CdZnSeS in P3m1 by MACE-MPA-0+D3(BJ) (machine-learned potential) -> formation enthalpy -0.65 eV atom⁻¹
InGaNAs in No. 7, 2 + 2 superlattice by MACE-MPA-0 (machine-learned potential) -> formation enthalpy -0.03 eV atom⁻¹
TiPtGe2 in Pmn21 by optB88-vdW -> formation enthalpy -0.44 eV atom⁻¹
Ga2AlInSb4 in Pmm2, 1 + 1 superlattice by DFT-PBEsol (remark: doubtful: it includes the strain energy of another functional's geometry) -> formation enthalpy -0.09 eV atom⁻¹
Zn4TeSeS2 in P-4m2, 3 + 3 superlattice by PET-OMAD-S+D3(BJ) (machine-learned potential) -> formation enthalpy -0.63 eV atom⁻¹
Ga4PAsBiSb in No. 8, 1 + 1 superlattice by rSCAN (remark: doubtful: it includes the strain energy of another functional's geometry) -> formation enthalpy -0.24 eV atom⁻¹
Ba2AgAuBi2 in No. 164, 2 + 2 superlattice by DFT-PBE -> formation enthalpy -0.74 eV atom⁻¹
YMnCo in No. 74 by DFT-PBE (remark: doubtful: it includes the strain energy of another functional's geometry) -> formation enthalpy -0.06 eV atom⁻¹